rhombohedral In₆GaP₃As₄ [R3m, no. 160]
functional: PET-OMat-S (machine-learned potential)
compression modulus: 53 GPa

GaTaO4 [Cmmm]
functional: MACE-MPA-0 (machine-learned potential)
compression modulus: 173 GPa

tetragonal Rb₂Mg₂AsSb [P4mm, no. 99]
functional: PBEsol
compression modulus: 24 GPa

TiVMoCu [F-43m]
functional: PBEsol
compression modulus: 189 GPa

HfRhPtIn [I-4m2]
functional: PBEsol
compression modulus: 193 GPa

orthorhombic NiP₂ [Pnnm, no. 58]
functional: PBEsol
compression modulus: 159 GPa

Ba2SrAg [P4mm]
functional: PET-OMAD-S (machine-learned potential)
compression modulus: 13 GPa

Ag2CuAsS4 [I-4]
functional: MACE-MPA-0 (machine-learned potential)
compression modulus: 52 GPa

cubic Be₄Te₃O [P4̄3m, no. 215]
functional: LDA
compression modulus: 82 GPa

tetragonal MgCd₄S₅ [I4̄, no. 82]
functional: PBEsol
compression modulus: 60 GPa

hexagonal FeGa₂Si [P6₃/mmc, no. 194]
functional: PET-OMat-S (machine-learned potential)
remark: doubtful: the cell is unstable against strain in DFT
compression modulus: 120 GPa

tetragonal CuCd₂GaTe₄ [I4̄, no. 82]
functional: PET-MAD-S 1.6 (machine-learned potential)
compression modulus: 44 GPa

ZrNiCdAl [P-6m2]
functional: PBEsol
compression modulus: 125 GPa

AlB3N3P [R3m]
functional: PBEsol
compression modulus: 223 GPa

orthorhombic W₂InGaO₈ [Imm2, no. 44]
functional: SevenNet-l3i5 (machine-learned potential)
compression modulus: 185 GPa

SrAlLaIn [P4mm]
functional: HSE06
compression modulus: 39 GPa

tetragonal La₂AsSe [P4/mmm, no. 123]
functional: PBEsol
compression modulus: 76 GPa

Hf3NbC2N2 [P4mm]
functional: MACE-MPA-0 (machine-learned potential)
compression modulus: 272 GPa

monoclinic Ga₂AlInN₂As₂ [Pm, no. 6]
functional: PBEsol
compression modulus: 102 GPa

rhombohedral Ca₂GaIO₆ [R3, no. 146]
functional: PBEsol
compression modulus: 58 GPa

monoclinic SrZnSb [C2/m, no. 12]
functional: LDA
compression modulus: 53 GPa

tetragonal Y₆PdPtAg₄ [I4/mmm, no. 139]
functional: PBEsol
compression modulus: 86 GPa

Mg2VTaN4 [P2/m]
functional: SevenNet-0 (machine-learned potential)
compression modulus: 196 GPa

monoclinic PbSnSTe [P2₁/m, no. 11]
functional: PBEsol
compression modulus: 49 GPa